Computed values

FrNa2Ag3Sb2 [R-3m] by DFT (PBEsol) → ρ 5.886 g/cm3, mean nearest-neighbour distance 3.018 Å, lattice constant a 5.800 Å, length of lattice vector c 24.29 Å, average Na-site bond length (14 nearest neighbors) 3.597 Å
CsRbSrH4 [Cmcm] by DFT (PBEsol) → ρ 3.031 g/cm3, mean nearest-neighbour distance 2.540 Å, lattice constant a 6.689 Å, unit cell dimension b 15.18 Å, length of lattice vector c 6.691 Å, average Sr-site bond length (6 nearest neighbors) 2.393 Å
Na2YSbTe4 [P2/m] by DFT (PBEsol) → ρ 5.160 g/cm3, mean nearest-neighbour distance 3.095 Å, lattice constant a 7.615 Å, unit cell dimension b 4.363 Å, length of lattice vector c 7.840 Å, conventional-cell β 108.6 deg
Zr2MoCoIr2Si3 [Amm2] by DFT (PBEsol) → ρ 10.12 g/cm3, mean nearest-neighbour distance 2.469 Å, lattice constant a 3.876 Å, unit cell dimension b 10.65 Å, length of lattice vector c 6.408 Å, average Zr-site bond length (15 nearest neighbors) 2.965 Å